Calculations on SnTl₅Ca₆ (space group Cmmm) with r²SCAN yield a 3d-projected local density of states at the Fermi level per eV per calcium atom of 0.29, a 6s-projected local density of states at the Fermi level per eV per thallium atom of 0.054, a 6p-projected local density of states at the Fermi level per eV per thallium atom of 0.52, a 5s-projected local density of states at the Fermi level per eV per tin atom of 0.040 and a 5p-projected local density of states at the Fermi level per eV per tin atom of 0.56.
Calculations on GaTaSc (space group P4/nmm) with r²SCAN yield a 3d-projected local density of states at the Fermi level per eV per scandium atom of 0.31, a 5d-projected local density of states at the Fermi level per eV per tantalum atom of 0.46, a 4s-projected local density of states at the Fermi level per eV per gallium atom of 0.008 and a 4p-projected local density of states at the Fermi level per eV per gallium atom of 0.19.
With r²SCAN, we obtain for ZnAu₂Cu (space group P4/mmm) a 3d-projected local density of states at the Fermi level per eV per copper atom of 0.12, a 5d-projected local density of states at the Fermi level per eV per gold atom of 0.080 and a 3d-projected local density of states at the Fermi level per eV per zinc atom of 0.005.
With r²SCAN, we obtain for MnSi₃P₃ (space group P2₁) a 3d-projected local density of states at the Fermi level per eV per manganese atom of 0.85, a 3p-projected local density of states at the Fermi level per eV per silicon atom of 0.075 and a 3p-projected local density of states at the Fermi level per eV per phosphorus atom of 0.063.
Calculations on Sc3IrAg (space group Cmcm) with r²SCAN yield a 3d-projected local density of states at the Fermi level per eV per scandium atom of 0.59, a 5d-projected local density of states at the Fermi level per eV per iridium atom of 0.24 and a 4d-projected local density of states at the Fermi level per eV per silver atom of 0.081.
With r²SCAN, we obtain for In₄Au₃Ba₂Ge (space group P-4m2) a 5d-projected local density of states at the Fermi level per eV per barium atom of 0.68, a 5d-projected local density of states at the Fermi level per eV per gold atom of 0.099, a 5s-projected local density of states at the Fermi level per eV per indium atom of 0.085, a 5p-projected local density of states at the Fermi level per eV per indium atom of 0.59, a 4s-projected local density of states at the Fermi level per eV per germanium atom of 0.075 and a 4p-projected local density of states at the Fermi level per eV per germanium atom of 0.47.
With r²SCAN, we obtain for Ag₂Pd₅Ti (space group I4/mmm) a 3d-projected local density of states at the Fermi level per eV per titanium atom of 1.10, a 4d-projected local density of states at the Fermi level per eV per palladium atom of 0.17 and a 4d-projected local density of states at the Fermi level per eV per silver atom of 0.061.
With r2SCAN+rVV10, we obtain for Bi₅Fe₂Hf₄ (space group P2/m) a 5d-projected local density of states at the Fermi level per eV per hafnium atom of 0.42, a 3d-projected local density of states at the Fermi level per eV per iron atom of 0.55, a 6s-projected local density of states at the Fermi level per eV per bismuth atom of 0.026 and a 6p-projected local density of states at the Fermi level per eV per bismuth atom of 0.42.
With r²SCAN, we obtain for ScCr6GaGe5 (space group Pm) a 3d-projected local density of states at the Fermi level per eV per scandium atom of 0.35, a 3d-projected local density of states at the Fermi level per eV per chromium atom of 0.41, a 4s-projected local density of states at the Fermi level per eV per gallium atom of 0.040, a 4p-projected local density of states at the Fermi level per eV per gallium atom of 0.18, a 4s-projected local density of states at the Fermi level per eV per germanium atom of 0.020 and a 4p-projected local density of states at the Fermi level per eV per germanium atom of 0.12.
Calculations on ordered Ba₀.₅Ca₀.₅AuSn (space group P-3m1) with r²SCAN yield a 5d-projected local density of states at the Fermi level per eV per barium atom of 0.46, a 3d-projected local density of states at the Fermi level per eV per calcium atom of 0.22, a 5d-projected local density of states at the Fermi level per eV per gold atom of 0.081, a 5s-projected local density of states at the Fermi level per eV per tin atom of 0.016 and a 5p-projected local density of states at the Fermi level per eV per tin atom of 0.47.
Calculations on Pt₆Ni₅V (space group Cmmm) with r²SCAN yield a 3d-projected local density of states at the Fermi level per eV per vanadium atom of 0.72, a 3d-projected local density of states at the Fermi level per eV per nickel atom of 1.12 and a 5d-projected local density of states at the Fermi level per eV per platinum atom of 0.47.
With r²SCAN, we obtain for TiRhBa₂O₆ (space group Fm-3m) a 5d-projected local density of states at the Fermi level per eV per barium atom of 0.048, a 4d-projected local density of states at the Fermi level per eV per rhodium atom of 1.67, a 3d-projected local density of states at the Fermi level per eV per titanium atom of 0.040 and a 2p-projected local density of states at the Fermi level per eV per oxygen atom of 0.27.